| crystal | space group | system | method | on-site force constant along the stiffest axis (all other atoms fixed) [eV/Å²] | on-site force constant along the intermediate principal axis (all other atoms fixed) [eV/Å²] | smallest eigenvalue of the on-site force-constant matrix with all other atoms held fixed [eV/Å²] |
|---|---|---|---|---|---|---|
| 2H-WS2 | - | N-Nb pair (NS–NbW), 2H polytype, at the measured lattice, charge 0, Cs symmetry, atom: the defect's N, with 2 W and 1 Nb as neighbours | r²SCAN | 19.4 | 17.3 | 16.7 |
| theta-Al2O3 | C2/m, #12 | Si-vacancy pair (SiAl–VO), charge 0, at a 3-fold site of O, C1 symmetry, atom: the defect's Si, with 3 O and 1 Al as neighbours | r²SCAN | 29.4 | 26.7 | 18.1 |